HSE run on TaNa2CsS4 (I-42m) finished: computed VBM–CBM gap = 3.56 eV
GW (G₀W₀@r2SCAN) run on VLiN2 (Pna21), start: r²SCAN finished: computed VBM–CBM gap = 2.25 eV
r²SCAN run on Sr2HfReO6 (P21/c) finished: computed VBM–CBM gap = 1.32 eV
HSE run on AlOCl (Pca21) finished: computed VBM–CBM gap = 5.63 eV
r²SCAN run on V2Co10PdPt3 (Pmm2) finished: computed VBM–CBM gap = 0.00 eV
r2SCAN0 run on CaKF3 (R3c) finished: computed VBM–CBM gap = 10.08 eV [experiment: CaKF3 (Pnma): band gap 10.86 eV]
DD-RSH-CAM with spin-orbit coupling run on HgK3Cl3 (Pm-3m) finished: computed VBM–CBM gap = 5.60 eV
r²SCAN run on ThCr3Cs2O12 (R32) finished: computed VBM–CBM gap = 3.14 eV
HSE run on KSiBO4 (C2) finished: computed VBM–CBM gap = 6.57 eV
HSE run on CuNaSe (P4/nmm) finished: computed VBM–CBM gap = 1.22 eV
HSE run on SnI3 (R-3) finished: computed VBM–CBM gap = 0.77 eV
HSE run on AuCuK2Cl6 (C2/m) finished: computed VBM–CBM gap = 0.53 eV
r²SCAN run on Mn2CrNbO6 (R3) finished: computed VBM–CBM gap = 1.90 eV
HSE run on NiC4Bi2 (P21/m) finished: computed VBM–CBM gap = 0.00 eV
r²SCAN run on Mn3ScCr2O9 (P63cm) finished: computed VBM–CBM gap = 0.78 eV
HSE run on YCs3Br6 (P42/m) finished: computed VBM–CBM gap = 5.38 eV
r²SCAN run on Mo3S4 (R-3), no spin finished: computed VBM–CBM gap = 0.00 eV [experiment: Mo3S4 (Mo6PbS8 type, R-3): band gap 0 eV (a metal, no gap)]
HSE run on Cs4Si5 (I4) finished: computed VBM–CBM gap = 1.53 eV
r2SCAN0 run on NaLiB2F8 (P-4n2) finished: computed VBM–CBM gap = 11.76 eV
an optimally tuned hybrid with spin-orbit coupling run on ZnNaSb (P63/mmc) finished: computed VBM–CBM gap = 1.40 eV
HSE run on Tl2Cd3C4N8 (C2/m) finished: computed VBM–CBM gap = 2.41 eV
HSE run on Mn2PrNaO6 (R32) (remark: 4f levels left out) finished: computed VBM–CBM gap = 2.41 eV
r²SCAN run on FeGd3O6 (Cmc21) finished: computed VBM–CBM gap = 2.57 eV
HSE run on K4SO4Te (P3m1) finished: computed VBM–CBM gap = 3.87 eV